1. SrMg2PAs (space group Cm): DFT (r2SCAN) total (electronic + ionic) dielectric constant 13.0
2. YCo2Si2 (space group I4/mmm), at the lattice parameters of CaCo2Si2: PET-OMat-S (machine-learned potential) (remark: without LO-TO splitting) highest-frequency Γ mode without LO–TO splitting 386 cm⁻¹
3. CdV2O6 (space group Amm2): hybrid DFT (HSE06) enthalpy of formation -2.11 eV per atom
4. BaTiSe3 (space group P4mm): WC wavenumber of the lowest-lying optical phonon at the Brillouin zone centre (negative if imaginary) -30.46 cm⁻¹
5. W2IrPt (space group Cmmm): DFT (r2SCAN) DOS within ~0.2 eV of EF 0.542 states/eV per atom, direction-averaged ωp 6.194 eV, mean ρ0 × λ over crystal directions 9.117 10⁻¹⁶ Ω m²
6. Mg3STe2 (space group Imm2): BEEF-vdW enthalpy of formation -1.07 eV per atom
7. InAsO4 (space group I41/amd): DFT-PBEsol Debye temperature ΘD from the average sound velocity 449.9 K
8. FrLuSe2 (space group R-3m): HISS computed lowest direct band-gap energy E_dir 3.186 eV
9. NbIn2 (space group P4/mmm): hybrid DFT (HSE06) (remark: without LO-TO splitting) highest-frequency Γ mode without LO–TO splitting 197 cm⁻¹
10. SrMgAg2Si2 (space group P-3m1): PET-OMAD-S (machine-learned potential) stiffness matrix element C44 28.60 GPa, ν_VRH 0.281, longitudinal wave velocity of the polycrystalline aggregate 4.519 km/s, speed of sound (shear waves, polycrystal) 2.495 km/s, Debye temperature ΘD from the average sound velocity 304.3 K
11. TiSi2C3 (space group P63mc): DFT (r2SCAN) unit-cell edge length a 3.145 angstrom, cell length c 15.75 angstrom, D_calc 3.448 g cm⁻³, mean distance to the closest neighbouring atom 1.913 angstrom, min. C–1NN distance 1.883 angstrom, longest C bond length in the first coordination shell 2.086 angstrom
12. ScClIBr (space group C2): rVV10 (remark: doubtful) electron band mass 1.51 mₑ
13. Pb5S2Se3 (space group I4/mmm): MACE-MPA-0 (machine-learned potential) wavenumber of the lowest-lying optical phonon at the Brillouin zone centre (negative if imaginary) -46.03 cm⁻¹
14. Mg2Ge3S3Se2 (space group R-3m): SOGGA enthalpy of formation -0.65 eV per atom
15. TiNb2Mo2N5 (space group P3m1): DFT-PBEsol wavenumber of the lowest-lying optical phonon at the Brillouin zone centre (negative if imaginary) 105.5 cm⁻¹, ρab (phonon-limited, 300 K) 50.99 μΩ cm, phonon-limited electrical resistivity ρc at 300 K 241.5 μΩ cm, electron-phonon coupling strength λ 0.501, electron mean free path (EMFP) at 300 K 4.511 nm
16. Nb4Mo (space group I4/m): DFT (r2SCAN) (remark: without LO-TO splitting) highest-frequency Γ mode without LO–TO splitting 220 cm⁻¹